Calculated properties

H2OF3 in P2 was studied in the Bethe-Salpeter equation for an X-ray absorption spectrum (on r2SCAN's bands), where its BSE absorption cross-section at the first O K-edge peak equals 7.974 Mb.